HSE06 predicts that SrLaScO4 [I4mm] has a theoretical E_gap of 4.89 eV.
PBE gives Li₄Zn₄AsP₃ [P4̄3m] a theoretical E_gap of 1.06 eV.
RPBE predicts that Pt2Ni2SiGe3 [Pm] (+1.2% uniaxial strain along [010]) has a theoretical E_gap of 0.00 eV.
PBEsol0 predicts that In6SbAs2P3 [P31m] (+1% biaxial strain in the (0001) plane) has a theoretical E_gap of 0.42 eV.